Simulation summary

## gas-phase dissociative ionization e⁻ + SiH3(NMe2) → SiH2(NMe2) + H⁺ + 2 e⁻
CCSD(T)//ωB97X-D3(BJ) results
remark: not checked against measurements
0 K thermochemical limit for the reaction: 17.39 eV

## gas-phase ion-pair formation e⁻ + TiCl4(SMe2) → TiCl3(SMe2)⁺ + Cl⁻ + e⁻
ωB97M-V//ωB97X-D3(BJ) results
remark: not checked against measurements
0 K thermochemical limit for the reaction: 6.87 eV

## gas-phase dissociative electron attachment e⁻ + Rh(MeCp)(cod) → Rh(cod)⁻ + MeCp, cod: 1,5-cyclooctadiene
r2SCAN-D4//ωB97X-D3(BJ) results
remark: not checked against measurements; a ground state's spin is unsure
0 K thermochemical limit for the reaction: 3.74 eV

## the gas-phase dissociative electron attachment e⁻ + TaCl(OMe) → TaCl + OCH3⁻
r2SCAN-D4//ωB97X-D3(BJ) results
remark: not checked against measurements; a ground state's spin is unsure
0 K thermochemical limit for the reaction: 4.17 eV

## gas-phase dissociative electron attachment e⁻ + SiMe3(OH) → SiMe3 + OH⁻
ωB97M-V//ωB97X-D3(BJ) results
remark: not checked against measurements
0 K thermochemical limit for the reaction: 3.95 eV

## gas-phase dissociative ionization e⁻ + GaMe2(nBu) → GaMe(nBu) + CH3⁺ + 2 e⁻
r2SCAN-D4//ωB97X-D3(BJ) results
remark: not checked against measurements
0 K thermochemical limit for the reaction: 13.13 eV

## gas-phase dissociative electron attachment e⁻ + InMe2(StBu) → InMe(StBu) + CH3⁻
B2GP-PLYP-D3(BJ)//ωB97X-D3(BJ) results
remark: not checked against measurements
0 K thermochemical limit for the reaction: 2.62 eV

## electron-attachment-induced CHF loss from gas-phase CH2FCHF giving CH2F⁻, parent molecule: 1,2-difluoroethyl radical
B2GP-PLYP-D3(BJ)//ωB97X-D3(BJ) results
remark: not checked against measurements
0 K thermochemical limit for the reaction: 3.72 eV

## gas-phase DEA reaction TaH2Cl + e⁻ → TaH2 + Cl⁻
r2SCAN-D4//ωB97X-D3(BJ) results
remark: not checked against measurements; a ground state's spin is unsure
0 K thermochemical limit for the reaction: 1.70 eV

## the gas-phase dissociative ionization e⁻ + Ta(CF3)F4 → TaF4 + CF3⁺ + 2 e⁻
ωB97M-V//ωB97X-D3(BJ) results
remark: not checked against measurements
0 K thermochemical limit for the reaction: 11.68 eV

## gas-phase dissociative electron attachment e⁻ + AlF3(NHMe2) → AlF2(NHMe2) + F⁻
r2SCAN-D4//ωB97X-D3(BJ) results
remark: not checked against measurements
0 K thermochemical limit for the reaction: 3.75 eV

## the gas-phase ion-pair formation e⁻ + Hf(EtCp)(NMe2)2 → Hf(EtCp)(NMe2)⁺ (rearranged) + NMe2⁻ + e⁻
B2GP-PLYP-D3(BJ)//ωB97X-D3(BJ) results
remark: not checked against measurements
0 K thermochemical limit for the reaction: 8.68 eV

## the gas-phase dissociative ionization e⁻ + RuMe3 → RuMe2⁺ + CH3 + 2 e⁻
CCSD(T)//ωB97X-D3(BJ) results
remark: not checked against measurements
0 K thermochemical limit for the reaction: 9.80 eV

## gas-phase EI fragmentation pathway ReBr5 + e⁻ → ReBr4 + Br⁺ + 2e⁻
ωB97M-V//ωB97X-D3(BJ) results
remark: not checked against measurements; far from the other functionals
0 K thermochemical limit for the reaction: 13.53 eV

## gas-phase dissociative electron attachment e⁻ + BCl(OMe) → BCl⁻ + OCH3
CCSD(T)//ωB97X-D3(BJ) results
remark: not checked against measurements
0 K thermochemical limit for the reaction: 4.15 eV

## electron-induced dipolar dissociation of gaseous CuCl(CO) into Cl⁻ and Cu(CO)⁺
ωB97M-V//ωB97X-D3(BJ) results
remark: not checked against measurements
0 K thermochemical limit for the reaction: 7.91 eV

## gas-phase EI fragmentation pathway MoO2Cl2(AsH3) + e⁻ → MoO2Cl(AsH3) + Cl⁺ + 2e⁻
r2SCAN-D4//ωB97X-D3(BJ) results
remark: not checked against measurements
0 K thermochemical limit for the reaction: 16.64 eV

## dissociative electron attachment to gas-phase ZnH(vinyl) yielding C2H3⁻ and neutral ZnH
ωB97M-V//ωB97X-D3(BJ) results
remark: not checked against measurements
0 K thermochemical limit for the reaction: 2.76 eV

## gas-phase ion-pair production with cation rearrangement (e⁻ + PH(CF3) → P(CF3)⁺ + H⁻ + e⁻)
r2SCAN-D4//ωB97X-D3(BJ) results
remark: not checked against measurements
0 K thermochemical limit for the reaction: 10.67 eV

## gas-phase dissociative attachment (e + SeO2(OH)2 → OH⁻ + SeO2(OH))
ωB97M-V//ωB97X-D3(BJ) results
remark: not checked against measurements
0 K thermochemical limit for the reaction: 1.09 eV

## dissociative electron capture by gaseous BH3 to give BH2⁻ and atomic hydrogen
r2SCAN-D4//ωB97X-D3(BJ) results
remark: not checked against measurements; a ground state's spin is unsure
0 K thermochemical limit for the reaction: 3.80 eV

## gas-phase dissociative ionization e⁻ + Pd(allyl)(OH) → Pd(OH)⁺ + allyl + 2 e⁻
CCSD(T)//ωB97X-D3(BJ) results
remark: not checked against measurements; a large triples correction
0 K thermochemical limit for the reaction: 12.06 eV

## gas-phase dissociative electron attachment e⁻ + ZnCl(OiPr) → Zn(OiPr) + Cl⁻
PBE0-D3(BJ)//ωB97X-D3(BJ) results
remark: not checked against measurements
0 K thermochemical limit for the reaction: 0.90 eV

## the gas-phase dissociative electron attachment e⁻ + S(O)H2 → S(O)H⁻ + H
PBE0-D3(BJ)//ωB97X-D3(BJ) results
remark: not checked against measurements
0 K thermochemical limit for the reaction: 1.17 eV

## AlCl(OH)⁺ formation from gas-phase AlCl2(OH) (e⁻ + AlCl2(OH) → AlCl(OH)⁺ + Cl + 2e⁻)
ωB97M-V//ωB97X-D3(BJ) results
remark: not checked against measurements
0 K thermochemical limit for the reaction: 12.54 eV

## gas-phase ion-pair formation e⁻ + BF3(OMe2) → BF2(OMe2)⁺ + F⁻ + e⁻
CCSD(T)//ωB97X-D3(BJ) results
remark: not checked against measurements
0 K thermochemical limit for the reaction: 9.03 eV

## electron-induced dipolar dissociation of gaseous GaCl3(PH3) into Cl⁻ and GaCl2(PH3)⁺
PBE0-D3(BJ)//ωB97X-D3(BJ) results
remark: not checked against measurements
0 K thermochemical limit for the reaction: 7.49 eV

## gas-phase DEA reaction GeClBr3 + e⁻ → GeBr3 + Cl⁻
ωB97M-V//ωB97X-D3(BJ) results
remark: not checked against measurements
0 K thermochemical limit for the reaction: 0.05 eV

## electron-induced dipolar dissociation of gaseous C2F3Br into F⁻ and CF2CBr⁺, parent molecule: bromotrifluoroethylene
ωB97M-V//ωB97X-D3(BJ) results
remark: not checked against measurements; a ground state's spin is unsure
0 K thermochemical limit for the reaction: 10.87 eV

## IrF2⁺ formation from gas-phase IrF2Cl (e⁻ + IrF2Cl → IrF2⁺ + Cl + 2e⁻)
B2GP-PLYP-D3(BJ)//ωB97X-D3(BJ) results
remark: not checked against measurements
0 K thermochemical limit for the reaction: 13.07 eV

## SiFBr⁺ formation from gas-phase SiFBr2 (e⁻ + SiFBr2 → SiFBr⁺ + Br + 2e⁻)
B2GP-PLYP-D3(BJ)//ωB97X-D3(BJ) results
remark: not checked against measurements
0 K thermochemical limit for the reaction: 11.84 eV

## the gas-phase dissociative electron attachment e⁻ + P(OMe) → P + OCH3⁻
CCSD(T)//ωB97X-D3(BJ) results
remark: not checked against measurements
0 K thermochemical limit for the reaction: 1.66 eV